perovskite SrZrO3, stress-free, space group Pnma / r2SCAN+rVV10 (remark: not checked against measurements) / shortest pseudocubic lattice constant 4.095 Å / middle pseudocubic lattice constant 4.103 Å / longest pseudocubic lattice constant 4.103 Å / V per formula unit 68.93 Å^3 / maximum atomic displacement from ideal positions 0.45 Å
CaO in the B1 (NaCl) phase, stress-free, space group Fm-3m / r2SCAN+rVV10 (remark: not checked against measurements) / shortest pseudocubic lattice constant 4.777 Å / middle pseudocubic lattice constant 4.777 Å / longest pseudocubic lattice constant 4.777 Å / V per formula unit 27.25 Å^3 / maximum atomic displacement from ideal positions 0.00 Å
perovskite-phase SrSnO₃, space group 62 (Pnma), zero-stress equilibrium geometry / r2SCAN+rVV10 (remark: not checked against measurements) / shortest pseudocubic lattice constant 4.034 Å / middle pseudocubic lattice constant 4.039 Å / longest pseudocubic lattice constant 4.039 Å / V per formula unit 65.81 Å^3 / maximum atomic displacement from ideal positions 0.40 Å
perovskite-phase BaSnO₃, stress-free, space group Pm-3m / r2SCAN+rVV10 (remark: not checked against measurements) / shortest pseudocubic lattice constant 4.121 Å / middle pseudocubic lattice constant 4.121 Å / longest pseudocubic lattice constant 4.121 Å / V per formula unit 69.98 Å^3 / maximum atomic displacement from ideal positions 0.00 Å